Simulation summary

formula & symmetry & system & theory & remark & result \\
\hline
CaNi2Ge2 & I4/mmm & (100) surface, 8.1 Å film & PBEsol & - & DOS within ~0.2 eV of E$_{F}$ 0.572 states/eV per atom \\
Cd$_{6}$Se$_{5}$S & P31m & - & Stillinger-Weber (force field) & - & Debye temperature (elastic) 265.9 K \\
Se3S & Im-3m & - & PBEsol & - & DOS within ~0.4 eV of E$_{F}$ 0.495 states/eV per atom; Hill-averaged shear modulus G$_{H}$ 11.80 GPa; VRH-averaged elastic modulus E 33.85 GPa; VRH Poisson's ratio 0.434 \\
ordered Hf$_{0.5}$Ti$_{0.5}$N & P4/mmm & O on the N site (next to 4 Hf and 2 Ti), 1-in-16 replacement & PBE & - & DOS within ~0.4 eV of E$_{F}$ 0.416 states/eV per atom \\
Ag$_{2}$Ti$_{3}$TeP$_{6}$O$_{24}$ & R3 & neutral vacancy on the P sublattice (site 2 of 2), simulation box of 36 atoms & PBEsol & - & average outward relaxation of the first-neighbor shell around the defect 0.369 angstrom; maximum host-atom displacement 0.868 angstrom \\
MgSc$_{6}$HfO$_{12}$ & C2 & - & PBE & - & volume 14.2 Å^3/atom \\
ordered AlP$_{0.5}$As$_{0.5}$ & R3m & (11$\bar{2}$0) slab, film thickness 9.9 Å & PBE+D4 & - & theoretical minimum direct energy gap 1.263 eV \\
ordered Sc$_{0.6}$In$_{0.4}$N & C2/m & - & PBEsol & - & a-axis lattice constant 10.56 angstrom; unit cell dimension b 3.227 angstrom; unit-cell edge length c 7.871 angstrom \\
SrCaTi$_{2}$O$_{6}$ & I$\bar{4}$2m & (100) slab, film thickness 5.4 Å & PBEsol & - & surface energy γ 0.92 J/m2 \\
TiIrO$_{4}$ & Cmmm & (100) slab, film thickness 9.6 Å & r2SCAN & - & work function φ 5.98 eV \\
Ru$_{2}$CoNiAl$_{4}$ & R$\bar{3}$m & Pd on the Ru site, 1-in-8 replacement & SCAN & - & DOS within ~0.4 eV of E$_{F}$ 0.249 states/eV per atom \\
ordered In$_{0.5}$Ga$_{0.5}$Se & P$\bar{6}$m2 & Hg on the In site, 1-in-8 replacement & PBE+D3(BJ) & - & a-axis lattice constant 3.915 angstrom; unit-cell edge length c 15.93 angstrom; avg. dopant–NN distance (4 neighbors) 2.698 angstrom; volume change per atom -1.301 % \\
AlBNP & R3m & neutral vacancy on the N sublattice, simulation box of 28 atoms & PBE+D3(BJ) & - & maximum host-atom displacement 0.077 angstrom \\
alumina (Al$_{2}$O$_{3}$) & - & (100)-oriented slab, thickness of about 12 Å, with substitution of the outermost Al by In & PBEsol & - & electron affinity (EA) 3.60 eV \\
Zr3TiN2 & Amm2 & (010) surface, 3.8 Å film & LDA & - & work function φ 3.82 eV \\
Ta$_{3}$Mo$_{2}$C$_{5}$ & C2/m & - & PBEsol & - & DOS within ~0.4 eV of E$_{F}$ 0.386 states/eV per atom \\
InAlO3 & P63/mmc & (10-10) surface, 11.3 Å film & PBEsol+D3 & - & electron affinity (EA) 4.41 eV \\
GaInN2 & R-3m & - & PBEsol & - & a-axis lattice constant 3.138 angstrom; unit-cell edge length c 15.46 angstrom; ρ 8.031 g/cm³; average nearest-neighbour interatomic distance 2.189 angstrom; shortest interatomic distance 2.153 angstrom \\
RbCuO & I4/mmm & Ag substituting for Cu, 1 in 12 & PBEsol & - & energy of substitution 0.55 eV \\
L12 PdAu$_{3}$ & - & neutral C interstitial defect, simulation box of 32 atoms & r2SCAN & - & DOS within ~0.4 eV of E$_{F}$ 0.294 states/eV per atom \\
Au$_{5}$Sn & R32 & neutral vacancy on the Sn sublattice, Sn-rich environment, 24 atoms per supercell & PET-OMat-S (machine-learned potential) & - & ΔE$_{f}$ 0.89 eV \\
alpha-quartz germanium dioxide & P3$_{2}$21 & (0001) slab, film thickness 5.7 Å & PBE0@PBE & - & valence band maximum below the vacuum level 9.93 eV \\
TaW & Pm-3m & - & MACE-MPA-0 (machine-learned potential) & - & ΔE$_{f}$ -0.11 eV atom⁻¹ \\
ScBiAl$_{2}$O$_{6}$ & R3 & neutral vacancy on the Bi sublattice, simulation box of 40 atoms & PBEsol & doubtful & net spin magnetic moment per cell 0.334 Bohr magnetons; largest single-site spin moment (m$_{max}$) 0.021 Bohr magnetons \\